Calculated properties

Cu2 Sb2 Se5 [C2/m], 2D sheet, 1 layer by LDA => near-Fermi-level density of states (DOS, window half-width ≈ 0.2 eV) 0.547 states/eV per atom